Computed values

r2SCAN gives CaTi2Pt2 intermetallic in I4/mmm a states at the Fermi level per eV per atom of its element (Ca 3d) of 0.39, a states at the Fermi level per eV per atom of its element (Ti 3d) of 0.71 and a states at the Fermi level per eV per atom of its element (Pt 5d) of 0.090.
r2SCAN predicts that the lead ytterbium fluoride PbYbF6 in C2/m has a mean Bader charge (Pb) of 2.11 e, a mean Bader charge (Yb) of 2.34 e and a mean Bader charge (F) of -0.74 e.
r2SCAN predicts that YPd2Sn intermetallic in Fm-3m has a colour CIELAB (L*) of 78, a colour CIELAB (a*) of -5, a colour CIELAB (b*) of 31 and a colour CIELAB (C*) of 31.
r2SCAN+rVV10 shifted to the HSE06 gap gives RbAu2SbSe4 in I222 a theoretical onset above band gap of 0.63 eV, an onset of direct absorption at 10 per μm of 2.27 eV, a direct absorption at 589 nm of 6.2 per μm and an efficiency of an ideal solar cell 0.5 μm thick by direct absorption of 17.7 %.
r2SCAN gives the zirconium indium nitride Zr3InN in Pmmm an electrons per atom (filled shells, Zr 4d) of 2.9, a band centre from the Fermi level (filled shells, Zr 4d) of -2.27 eV, an electrons per atom (filled shells, In 5s) of 1.1, a band centre from the Fermi level (filled shells, In 5s) of -6.22 eV, an electrons per atom (filled shells, In 5p) of 2.4 and a band centre from the Fermi level (filled shells, In 5p) of -2.49 eV.
r2SCAN gives the strontium rhodium copper antimonide SrRhCuSb2 in P4/nmm a plasma frequency of 4.33 eV, a rms Fermi velocity of 6.03 ×10⁵ m/s, a resistivity times mean free path of 17.4 ×10⁻¹⁶ Ω m², a lowest plasma frequency of 2.73 eV, a highest plasma frequency of 4.94 eV and a resistivity times mean free path along best axis of 13.7 ×10⁻¹⁶ Ω m².
r2SCAN predicts that Mn3GeN in I4/mcm has an elastic constant (C11) of 184 GPa, an elastic constant (C12) of 55.2 GPa, an elastic constant (C13) of 61.4 GPa, an elastic constant (C33) of 214 GPa, an elastic constant (C44) of 42.6 GPa and an elastic constant (C66) of 78.6 GPa.
r2SCAN gives the zirconium platinum silicide Zr6PtSi2 in P-62m an interband ε2 (3 eV) of 13 and an interband ε2 (5 eV) of 10.
r2SCAN gives the tantalum niobium carbide Ta4Nb2C5 in C2/m a mean Bader basin volume (Ta) of 12.7 Å³, a mean Bader basin volume (Nb) of 12.3 Å³ and a mean Bader basin volume (C) of 11.5 Å³.
r2SCAN predicts that Sr2Ag3In4Ga intermetallic in P-4m2 has a reflectance (450 nm) of 51 %, a reflectance (550 nm) of 62 %, a reflectance (633 nm) of 67 % and a reflectance (650 nm) of 68 %.
r2SCAN gives Rh5CuZn2B2 in P4/mbm a quadrupole coupling size (Zn) of 3.91 MHz, a highest NQR line (Zn) of 1.10 MHz, a field gradient Vzz (B) of 0.58 ×10²¹ V/m², a field gradient's asymmetry (B) of 0.45, a quadrupole coupling size (B) of 0.571 MHz and a highest NQR line (B) of 0.295 MHz.
r2SCAN+U predicts that the aluminum titanium vanadium oxide AlTi2VO6 in P1 has an electron density of states mass of 14 m_e, an effective density of conduction states at 300 K of 1.3e+21 per cm³, a distance to the next conduction band of its spin of 0.02 eV, a hole mass of 8.6 m_e, a hole density of states mass of 12 m_e and an effective density of valence states at 300 K of 9.9e+20 per cm³.
r2SCAN+rVV10 gives the lithium calcium actinium selenide LiCa2AcSe4 in P2/m an energy above hull of 66 meV/atom, a cohesive energy of 4.70 eV/atom, a density of 4.82 g/cm³ and a formation energy with spin-orbit coupling of -2.112 eV/atom.
r2SCAN predicts that PdAg2 intermetallic in I4/mmm has a mean interband ε2 from 800 to 2500 nm of 9.9.
r2SCAN gives V4MnRu intermetallic in P4/mmm an elastic constant (C11) of 324 GPa, an elastic constant (C12) of 59.8 GPa, an elastic constant (C13) of 64.4 GPa, an elastic constant (C33) of 327 GPa, an elastic constant (C44) of 90.8 GPa and an elastic constant (C66) of 92.9 GPa.
r2SCAN+U predicts that the cesium vanadium oxide Cs2V3O8 in P4bm has a magnetisation of 0.048 T.